Calculations on Eu2PdH4 (No. 62) with r2SCAN yield a hole mass (along a) of 4.4 m_e, a hole mass (along b) of 4.8 m_e and a hole mass (along c) of 17 m_e. Calculations on C8H11BF4N6O2 (No. 2) with r2SCAN+rVV10 yield a hole mass (at 2° from a) of 2.2 m_e and a hole mass (at 3° from c) of 22 m_e. With r2SCAN, we obtain for NaTiVO5 (C2/c) a hole mass (at 13° from c) of 1.3 m_e, a hole mass (along b) of 5.3 m_e and a hole mass (at 13° from the normal to the bc plane) of 12 m_e. Calculations on K3AcPu2S6 (C2/m) with r2SCAN+rVV10 yield a hole mass (at 2° from a) of 4.0 m_e, a hole mass (along b) of 12 m_e and a hole mass (at 2° from the normal to the ab plane) of 42 m_e. Calculations on C2H3CuN4S (No. 14) with r2SCAN+rVV10 yield a hole mass (along b) of 1.5 m_e, a hole mass (at 6° from the normal to the bc plane) of 2.8 m_e and a hole mass (at 6° from c) of 4.1 m_e. With r2SCAN+rVV10, we obtain for RaAg2GeSe4 (No. 23) a hole mass (along b) of 0.33 m_e, a hole mass (along a) of 0.37 m_e and a hole mass (along c) of 0.57 m_e. Calculations on Mo5O12F3 (No. 1) with r2SCAN+U yield a hole mass (at 8° from [1−1−1]) of 0.43 m_e and a hole mass (at 9° from [1−11]) of 1.7 m_e. With r2SCAN+rVV10, we obtain for Rb2SiSe2S (No. 12) a hole mass (along b) of 2.0 m_e, a hole mass (at 12° from the normal to the ab plane) of 3.4 m_e and a hole mass (at 12° from a) of 9.0 m_e. Calculations on C10H16BrN2S4Sb (No. 2) with r2SCAN+rVV10 yield a hole mass (at 24° from the normal to the bc plane) of 15 m_e, a hole mass (at 23° from the normal to the ac plane) of 16 m_e and a hole mass (at 15° from [11−1]) of 28 m_e. With r2SCAN+rVV10, we obtain for K3HoY2Se6 (No. 12) a hole mass (along a) of 0.51 m_e, a hole mass (along b) of 0.51 m_e and a hole mass (normal to the ab plane) of 3.0 m_e. With r2SCAN, we obtain for Sc2(CN2)3 (C2/m) a hole mass (at 2° from the normal to the ab plane) of 0.64 m_e, a hole mass (along b) of 2.1 m_e and a hole mass (at 2° from a) of 10 m_e. Calculations on Cm2SeCl4 (C2/c) with r2SCAN+rVV10 yield a hole mass (along c) of 0.69 m_e, a hole mass (along b) of 27 m_e and a hole mass (normal to the bc plane) of 37 m_e. Calculations on HgNO2 (No. 14) with r2SCAN+rVV10 yield a hole mass (along b) of 0.63 m_e, a hole mass (at 19° from the normal to the bc plane) of 1.2 m_e and a hole mass (at 19° from c) of 9.1 m_e. Calculations on Cu2C2N3H2Br2 (C2/c) with r2SCAN yield a hole mass (normal to the bc plane) of 5.1 m_e, a hole mass (along c) of 16 m_e and a hole mass (along b) of 35 m_e. With r2SCAN, we obtain for LaTa3O9 (No. 12) a hole mass (at 11° from the normal to the ab plane) of 2.2 m_e, a hole mass (along b) of 3.1 m_e and a hole mass (at 11° from a) of 3.2 m_e. With r2SCAN+rVV10, we obtain for Ba2InTaS6 (No. 14) a hole mass (along b) of 1.6 m_e, a hole mass (at 14° from c) of 1.9 m_e and a hole mass (at 14° from the normal to the bc plane) of 3.1 m_e.